Computed values

Task: estimate the r2SCAN+rVV10 with HSE06 band edges result for trigonal SrMg2Sb2(0001) contacted by cubic LaMg(100) (remark: this method failed a lab check: a barrier's change between two metals on one substrate).
Answer: electron barrier height 0.06 eV and hole barrier height 1.23 eV

Task: estimate the r2SCAN+rVV10 with HSE06 band edges result for hexagonal InGaO3(0001) contacted by cubic YPd3(111) (remark: this method failed a lab check: a barrier's change between two metals on one substrate).
Answer: electron barrier height -0.12 eV and hole barrier height 3.41 eV

Task: estimate the r2SCAN+rVV10 result for tetragonal MnPd(110) deposited on β′-TaRu(110).
Answer: interfacial work of separation 3.88 J m⁻², shortest nearest-neighbor distance across the interface 2.57 angstrom and interfacial contact potential -0.50 eV

Task: estimate the r2SCAN+rVV10 result for P63/mmc Cr2AlC(0001) on Pnma LaRhO3(110).
Answer: shortest nearest-neighbor distance across the interface 1.76 angstrom and interface dipole Δ 0.95 eV

Q: What does r2SCAN+rVV10 give for PbFCl-type BaHBr(001) deposited on cubic CdTe(100)?
A: The interfacial work of separation is 0.47 J m⁻², the shortest nearest-neighbor distance across the interface is 3.09 angstrom and the interface dipole Δ is -0.19 eV.

Q: What does r2SCAN give for Ca3Co on amorphous HfSiO4 (remark: a learned potential made the glass)?
A: The Φ_m of the separated electrode is 2.703 eV.

Q: What does r2SCAN+rVV10 with HSE06 band edges give for HfS2 on PdSe2?
A: The conduction band step from PdSe2 to HfS2 is -1.081 eV.

Q: What does r2SCAN give for the a-ZrO2/Ta3Ru interface (remark: a learned potential made the glass)?
A: The Φ_m of the separated electrode is 4.043 eV and the work per unit area to separate the interface without relaxation is 3.408 J m⁻².